SnGeOF2 (C2/m)
functional: the Bethe-Salpeter equation (on r2SCAN's bands)
total oscillator strength of the lowest bright exciton: 2.57 per nm³
E(S1) − E(T1): 612.9 meV
f_osc (first bright exciton, optimal polarization): 7.7 per nm³
lowest singlet exciton binding energy from the Bethe–Salpeter equation: 0.645 eV
energy of the first bright exciton relative to the lowest singlet exciton: 77 meV
E(first non-dark singlet) − E(S1): 77 meV

NaSb3O4Cl2 (Amm2)
functional: the Bethe-Salpeter equation (on r2SCAN's bands)
total oscillator strength of the lowest bright exciton: 0.44 per nm³
E(S1) − E(T1): 187.6 meV
f_osc (first bright exciton, optimal polarization): 1.3 per nm³
lowest singlet exciton binding energy from the Bethe–Salpeter equation: 0.346 eV
energy of the first bright exciton relative to the lowest singlet exciton: 0.000 meV
E(first non-dark singlet) − E(S1): 0.000 meV

CsVF6 (R-3m)
functional: the Bethe-Salpeter equation (on r2SCAN's bands)
total oscillator strength of the lowest bright exciton: 0.88 per nm³
E(S1) − E(T1): 414.5 meV
lowest singlet exciton binding energy from the Bethe–Salpeter equation: 3.827 eV
energy of the first bright exciton relative to the lowest singlet exciton: 1331 meV

Cu2Nb8O21 (C2/m)
functional: the Bethe-Salpeter equation (on r2SCAN's bands)
total oscillator strength of the lowest bright exciton: 0.28 per nm³
E(S1) − E(T1): 12.8 meV
f_osc (first bright exciton, optimal polarization): 0.8 per nm³
lowest singlet exciton binding energy from the Bethe–Salpeter equation: 0.280 eV
energy of the first bright exciton relative to the lowest singlet exciton: 81 meV
E(first non-dark singlet) − E(S1): 81 meV

CaAl4O7 (C2/c)
functional: the Bethe-Salpeter equation (on r2SCAN's bands)
total oscillator strength of the lowest bright exciton: 0.34 per nm³
E(S1) − E(T1): 52.2 meV
f_osc (first bright exciton, optimal polarization): 1.0 per nm³
lowest singlet exciton binding energy from the Bethe–Salpeter equation: 0.695 eV
energy of the first bright exciton relative to the lowest singlet exciton: 0.000 meV
E(first non-dark singlet) − E(S1): 0.000 meV

CsInH4 (I41/amd)
functional: the Bethe-Salpeter equation (on r2SCAN's bands)
total oscillator strength of the lowest bright exciton: 2.57 per nm³
E(S1) − E(T1): 357.9 meV
lowest singlet exciton binding energy from the Bethe–Salpeter equation: 0.843 eV
energy of the first bright exciton relative to the lowest singlet exciton: 226 meV

ZrCl4 (Pca21)
functional: the Bethe-Salpeter equation (on r2SCAN's bands)
total oscillator strength of the lowest bright exciton: 0.21 per nm³
E(S1) − E(T1): 213.6 meV
f_osc (first bright exciton, optimal polarization): 0.6 per nm³
lowest singlet exciton binding energy from the Bethe–Salpeter equation: 1.874 eV
E(first bright exciton) − E(S1): 658 meV

AlPS4 (P222)
functional: the Bethe-Salpeter equation (on r2SCAN's bands)
total oscillator strength of the lowest bright exciton: 0.32 per nm³
E(S1) − E(T1): 318.5 meV
lowest singlet exciton binding energy from the Bethe–Salpeter equation: 1.203 eV
energy of the first bright exciton relative to the lowest singlet exciton: 818 meV

CsRh(SeO4)2 (P-3)
functional: the Bethe-Salpeter equation (on r2SCAN's bands)
total oscillator strength of the lowest bright exciton: 0.99 per nm³
E(S1) − E(T1): 537.9 meV
f_osc (first bright exciton, optimal polarization): 1.5 per nm³
lowest singlet exciton binding energy from the Bethe–Salpeter equation: 2.059 eV
energy of the first bright exciton relative to the lowest singlet exciton: 1588 meV

Na2TiO3 (Fddd)
functional: the Bethe-Salpeter equation (on r2SCAN's bands)
total oscillator strength of the lowest bright exciton: 0.61 per nm³
E(S1) − E(T1): 79.4 meV
f_osc (first bright exciton, optimal polarization): 1.8 per nm³
lowest singlet exciton binding energy from the Bethe–Salpeter equation: 1.214 eV
energy of the first bright exciton relative to the lowest singlet exciton: 167 meV
E(first non-dark singlet) − E(S1): 150 meV

(NO2)(ClF2) (P2/m)
functional: the Bethe-Salpeter equation (on r2SCAN's bands)
total oscillator strength of the lowest bright exciton: 0.47 per nm³
singlet-triplet splitting of the lowest excitons: 817.2 meV
f_osc (first bright exciton, optimal polarization): 1.4 per nm³
lowest singlet exciton binding energy from the Bethe–Salpeter equation: 1.604 eV
energy of the first bright exciton relative to the lowest singlet exciton: 18 meV

KMgHF2 (Pmma)
functional: the Bethe-Salpeter equation (on r2SCAN's bands)
total oscillator strength of the lowest bright exciton: 5.78 per nm³
E(S1) − E(T1): 665.9 meV
f_osc (first bright exciton, optimal polarization): 17.3 per nm³
lowest singlet exciton binding energy from the Bethe–Salpeter equation: 1.288 eV
energy of the first bright exciton relative to the lowest singlet exciton: 0.000 meV